Relaxed structures from a DFT study of these cases, among others:
- the reaction Hf(OCH3)2* + F* + CH3OH(g) → Hf(OCH3)3* + HF(g) at the added Hf atom (originally bonded to 6 F) on HfF4(100) with one added HfF4 unit
- the reaction Hf(OCH3)3* + F* → HfF(OCH3)3(g) at the added Hf atom (originally bonded to 6 F) on HfF4(100) with one added HfF4 unit
- the reaction Hf* + 4 F* → HfF4(g) at the added Hf atom (originally bonded to 6 F) on HfF4(100) with one added HfF4 unit
- the reaction Hf* + 4 F* + 3 CH3OH(g) → HfF(OCH3)3(g) + 3 HF(g) at the added Hf atom (originally bonded to 6 F) on HfF4(100) with one added HfF4 unit
- the etch reaction HfF4(s) + 3 CH3OH(g) → HfF(OCH3)3(g) + 3 HF(g) of bulk HfF4 (C2/c)
- the reaction Hf(OCH3)2* + F* + Si(CH3)3(OCH3)(g) → Hf(OCH3)3* + SiF(CH3)3(g) at the added Hf atom (originally bonded to 6 F) on HfF4(100) with one added HfF4 unit
- the reaction Hf* + 4 F* + 3 Si(CH3)3(OCH3)(g) → HfF(OCH3)3(g) + 3 SiF(CH3)3(g) at the added Hf atom (originally bonded to 6 F) on HfF4(100) with one added HfF4 unit
- the added Hf atom (originally bonded to 6 F) carrying 2 OCH3 (the surface has 2 F fewer) on HfF4(100) with one added HfF4 unit

They can include metastable forms and reference structures, such as a clean host or a free molecule. Learned potentials proposed many of the starting structures, and made any amorphous part.

A slab (C3F129H9Hf33O3), relaxed in r2SCAN+rVV10 with the first 54 atoms held:
177
Lattice="12.5099 0 0 -3.1301 12.1119 0 0 0 35" pbc="T T F"
F 6.862 3.337 6
F -0.847 4.198 6.009
F -0.958 9.393 6
F 3.844 10.254 6.009
F 12.185 1.041 6.611
F 3.534 3.062 6.595
F 4.365 7.097 6.611
F 8.224 9.118 6.595
F 9.27 5.714 6.898
F 1.45 11.769 6.898
F 7.005 0.626 7.086
F -0.815 6.682 7.086
F 9.272 3.13 7.294
F 1.452 9.186 7.294
Hf 7.364 2.529 7.61
Hf 10.753 4.718 7.566
Hf -0.456 8.585 7.61
Hf 2.933 10.774 7.566
F 1.586 2.205 8.095
F 6.276 8.261 8.095
F 4.196 5.037 8.199
F 8.885 11.093 8.199
F 5.468 2.561 8.308
F 10.158 8.617 8.308
F 11.482 2.902 8.389
F 3.661 8.958 8.389
Hf -0.117 1.059 8.47
Hf 3.429 3.119 8.461
Hf 4.573 7.115 8.47
Hf 8.118 9.175 8.461
F 7.421 4.031 8.985
F -0.319 5.206 9.028
F -0.399 10.087 8.985
F 4.371 11.262 9.028
F 1.973 4.347 9.243
F 6.662 10.404 9.243
F 10.512 0.708 9.254
F 3.602 1.217 9.28
F 8.157 1.512 9.276
F 6.129 6.044 9.302
F 2.691 6.764 9.254
F 8.292 7.274 9.28
F 0.337 7.568 9.277
F -1.691 12.1 9.302
F 9.638 5.04 9.384
F 1.818 11.096 9.384
F 0.243 1.979 10.409
F 4.248 3.604 10.396
Hf 7.881 5.522 10.368
Hf 1.084 5.927 10.354
F 4.932 8.034 10.409
F 8.938 9.661 10.396
Hf 0.06 11.578 10.368
Hf 5.774 11.983 10.354
F 7.17 0.311 11.434
F 6.285 4.586 11.406
F 2.777 5.402 11.429
F -0.67 6.37 11.411
F 0.839 9.958 11.442
F -1.529 10.654 11.423
F 7.457 11.456 11.422
F 4.664 0.39 11.507
F 2.285 0.923 11.511
F 9.455 1.537 11.482
F 8.677 3.92 11.457
F 0.608 4.208 11.463
F 9.353 6.442 11.518
F 6.965 6.955 11.519
F 1.608 7.563 11.523
F 5.29 10.258 11.455
F -0.01 0.387 12.33
Hf 0.918 2.269 12.336
F 2.788 3.08 12.349
Hf 4.388 4.42 12.305
Hf 5.6 8.327 12.334
F 7.465 9.122 12.305
Hf 9.074 10.479 12.308
F 4.687 6.44 12.372
F 5.172 2.569 12.731
F 11.441 2.579 12.739
F 3.598 8.626 12.717
F 9.854 8.626 12.755
F 2.528 10.807 13.031
Hf 5.955 0.713 13.138
F 7.562 2.055 13.104
Hf 9.435 2.853 13.107
F 10.352 4.749 13.111
Hf 10.659 6.765 13.118
F -0.271 8.136 13.113
Hf 1.599 8.948 13.116
F 9.736 0.923 13.928
F 5.701 4.739 13.91
F -0.173 5.803 13.916
F 5.586 9.659 13.944
F -2.16 10.839 13.949
F 4.06 0.517 14.009
F 1.599 1.202 14.003
F 0.95 3.612 13.964
F 8.076 4.197 13.95
F 3.196 4.843 14.02
F 8.731 6.59 14.008
F 1.943 7.051 14.022
F 6.352 7.277 14.013
F 0.244 10.29 13.979
F 7.852 10.856 13.954
F 4.433 11.837 14.005
F 10.101 3.135 15.048
F 2.298 9.313 15.034
F 6.108 1.506 15.076
Hf 1.461 5.299 15.072
Hf 7.162 5.654 15.056
F -1.717 7.479 15.067
Hf 6.145 11.324 15.068
Hf -0.697 11.758 15.124
F 5.391 6.085 16.05
F -0.223 4.472 16.086
F 8.936 5.185 16.133
F -1.085 9.918 16.133
F 8.432 0.811 16.155
F 2.935 1.34 16.185
F 6.77 3.902 16.176
F 0.544 6.836 16.194
F 6.906 9.704 16.168
F 4.532 10.509 16.193
F 7.666 12.05 16.189
F 0.784 0.003 16.303
F 2.12 3.726 16.316
F 1.021 11.278 16.255
F 2.856 6.069 16.367
F 7.563 7.138 16.465
Hf 6.995 1.997 16.998
Hf 10.477 4.1 16.956
Hf -0.896 8.062 16.976
F 3.541 8.34 17.039
Hf 2.631 10.182 16.973
F 11.435 2.269 17.066
F 9.568 8.536 17.11
F 6.212 0.096 17.273
F 4.983 2.49 17.251
F 10.864 6.147 17.33
F 0.945 8.986 17.329
F 8.799 2.968 17.357
Hf 3.058 2.645 17.808
Hf 4.337 6.564 17.829
Hf 7.674 8.648 17.809
Hf 11.872 0.461 17.974
F 1.133 1.935 18.084
F 3.725 4.554 18.118
F 5.722 8.246 18.116
F 8.194 10.509 18.31
F 10.026 0.565 18.513
F 5.908 5.8 18.625
F 3.346 0.83 18.688
F 10.746 4.056 18.824
F -1.006 8.197 18.849
F 2.802 10.145 18.844
F -2.09 11.621 18.796
F 6.943 2.043 18.876
F 3.274 6.919 19.354
F 8.121 7.899 19.468
O 2.737 2.839 19.836
O 12.137 1.063 19.941
Hf 1.766 0.931 20.242
H 2.086 4.766 20.309
H 0.1 9.837 20.251
H 10.208 1.582 20.463
C 2.771 4.006 20.687
H 3.783 4.405 20.696
C 11.214 1.68 20.863
H 11.467 2.731 20.98
C 0.304 10.451 21.13
O -0.465 11.631 21.093
H 1.366 10.703 21.151
H 2.47 3.704 21.685
H 11.297 1.176 21.823
F 1.312 1.795 21.891
H 0.051 9.881 22.026
